r²SCAN+rVV10 shifted to the HSE06 gap run on hexagonal Na3Sr3Sb2P (P-62m, #189) finished: n∞ = 2.76, optical dielectric constant = 7.62, n(589 nm) = 3.40, birefringence Δn at long wavelengths = 0.006, birefringence at 589 nm = 0.027, lowest photon energy with direct absorption coefficient α_dir ≥ 1 μm⁻¹ = 1.83 eV